orthorhombic SrPd4P2 [Cmmm] was studied in r2SCAN meta-GGA, where its imaginary dielectric function ε_2 (interband only) at 3 eV equals 11 and its imaginary dielectric function ε_2 (interband only) at 5 eV equals 4.9.
Within r2SCAN meta-GGA, L12 NaPb3 is found to have a DOS(E_F) of 0.63 per eV per atom.
Within r2SCAN meta-GGA, Pd7SnSi2 [I4/mmm] is found to have a Pd 4d partial density of states at the Fermi level per eV per Pd atom of 0.18, a Sn 5s partial density of states at the Fermi level per eV per Sn atom of 0.059, a Sn 5p partial density of states at the Fermi level per eV per Sn atom of 0.43 and a Si 3p partial density of states at the Fermi level per eV per Si atom of 0.33.
Within r2SCAN meta-GGA, tetragonal TiZn [P4/mmm] is found to have an absorption cross section per particle volume (C_abs/V) for a small sphere immersed in water, 400 to 700 nm of 15 μm²/μm³ and an absorption cross section per particle volume (C_abs/V) for a small sphere immersed in water, 700 to 1350 nm of 6.0 μm²/μm³.